{"compound": "monoclinic CsLiCdO₂", "space_group": "C2/m, monoclinic", "method": "r2SCAN", "cell volume per atom [Å³ per atom]": 17}
{"compound": "monoclinic Mg₂Cd₄Se₅Te", "space_group": "Cm, monoclinic", "method": "HSE06", "unit-cell edge length a [Å]": 22.58, "b lattice parameter [Å]": 4.359, "c-axis lattice parameter [Å]": 7.553, "density ρ [g/cm³]": 4.837, "avg. NN distance rNN [Å]": 2.630, "conventional-cell β [°]": 109.5}
{"compound": "hexagonal InGaSe₂", "space_group": "P-6m2, hexagonal", "system": "neutral indium-on-selenium antisite (In_Se) (site 1 of 4), calculated in a cell of 48 atoms", "method": "r²SCAN+D3(BJ)", "remark": "doubtful", "net μ_spin per cell [μ_B]": 0.333, "highest spin magnetic moment among all atomic sites [μ_B]": 0.044}
{"compound": "monoclinic TaNb₂VS₁₀", "space_group": "Pm, monoclinic", "method": "rVV10", "cell volume per atom [Å³ per atom]": 27}